With r2SCAN+rVV10, we obtain for In2AsP (P-4m2) a vdW-corrected r2SCAN ω_min over optical modes at Γ and cell-doubling modes of 45 cm-1.